| Formula | Space group | Functional | Elastic constant C44 [GPa] | Poisson's ratio (Hill average) | Longitudinal speed of sound in a polycrystal [km/s] | Transverse speed of sound in a polycrystal [km/s] | Elastic Debye temperature [K] |
|---|---|---|---|---|---|---|---|
| ordered CdSe0.2Te0.8 | #160 | Stillinger-Weber (force field) | 19.68 | 0.292 | 3.539 | 1.917 | 199.3 |